Calculated properties

Pd-Zn-In compound Pd5Zn2In [Pbam, orthorhombic] | DFT (r2SCAN) | closest Pd–Zn contact distance 2.61 Å | closest Pd–In contact distance 2.66 Å